Calculated properties

Calculations on tetragonal niobium trialuminide [#139] (D0₂₂, uniaxial tension along [100], other stresses relaxed) with r2SCAN yield a bond distance r_Nb–Al (bond with the largest elongation, ε_tensile = 12.5%) of 3.053 Å.